At the r2SCAN+rVV10 level, Ca5O4(OH)2 (space group No. 164) shows an electron effective mass m* of 0.87 m_0. According to DFT-r2SCAN, InCr3Se3 (space group No. 176) has an electron effective mass m* of 0.82 m_0. According to DFT-r2SCAN, C-type Gd2O3 has an electron effective mass m* of 0.64 m_0. At the r2SCAN+rVV10 level, K2YInCl6 (space group No. 146) shows an electron effective mass m* of 2.10 m_0. At the r2SCAN+rVV10 level, Rb2Hg2UBr6 (space group No. 12) shows an electron effective mass m* of 36.00 m_0. According to r2SCAN+U, KVO(PO4) (space group No. 19) has an electron effective mass m* of 31.00 m_0. At the r2SCAN+U level, La2ScVO6 (space group No. 14) shows an electron effective mass m* of 2.10 m_0. According to r2SCAN+rVV10, Rb3K4AgCl8 (space group No. 12) has an electron effective mass m* of 0.51 m_0. According to DFT-r2SCAN, Na3In(PO4)2 (space group P21/c) has an electron effective mass m* of 0.53 m_0. According to DFT-r2SCAN, PbZn2F6 (space group No. 162) has an electron effective mass m* of 0.59 m_0. According to r2SCAN+rVV10, RaGdAgS3 (space group No. 12) has an electron effective mass m* of 0.50 m_0. At the r2SCAN+rVV10 level, Cd2P2Se6 (space group No. 12) shows an electron effective mass m* of 0.22 m_0. At the r2SCAN+rVV10 level, TlErMgBr6 (space group P-31c) shows an electron effective mass m* of 0.90 m_0. According to r2SCAN+rVV10, CsHg2AlS4 (space group I222) has an electron effective mass m* of 0.33 m_0. At the r2SCAN+rVV10 level, BiSb3Te6 (space group No. 8) shows an electron effective mass m* of 0.18 m_0. At the DFT-r2SCAN level, K5GaSn2 (space group P21/m) shows an electron effective mass m* of 0.27 m_0.